Computed values

r²SCAN gives an O atom (neighbours Zn at 1.93 Å (which has 4 O), Zn at 1.96 Å (3 O), Zn at 1.98 Å (4 O), In at 2.18 Å (5 O); 2.78 Å from the defect) at interstitial H (charge 0; as H on metal; nearest metals Zn at 1.6 Å, Zn at 1.7 Å, Zn at 2.8 Å, In at 2.9 Å and Zn at 3.4 Å) in amorphous In-Zn oxide (In:Zn = 1:3) (remark: a learned potential made the glass; the structure isn't a minimum in HSE06; this form is never the stable one in HSE06) a s-orbital spin population in the atom's PAW sphere of 0.002 electrons and a p-projected spin density integrated over the atomic PAW sphere of 0.088 electrons.
r²SCAN+rVV10//rev-vdW-DF2 predicts that NbI4 adsorbed on Si-terminated NbSi2(10-12) (remark: the same calculation in rev-vdW-DF2 missed its lab check on binding energies; the surface itself rearranges) has a G_ads (harmonic), 10 Pa, 200 °C of -2.92 eV, a G_ads (harmonic), 10 Pa, 300 °C of -2.62 eV and a G_ads (harmonic), 10 Pa, 400 °C of -2.33 eV.
HSE gives NaCl-type lanthanum monosulfide (r2SCAN structure) (remark: without dispersion, so weakly bound layers or chains may lie too far apart) a specific Sharvin conductance, (001) plane of 0.643 ×10¹⁵ S/m², a specific Sharvin conductance, (110) plane of 0.667 ×10¹⁵ S/m² and a specific Sharvin conductance, (111) plane of 0.676 ×10¹⁵ S/m².
PBE0-D3(BJ)//ωB97X-D3(BJ) predicts that the loss of OH from RuO(OH) to give RuO in the gas phase (remark: not checked against measurements; a ground state's spin is unsure) has a BDE(0 K) of 3.54 eV.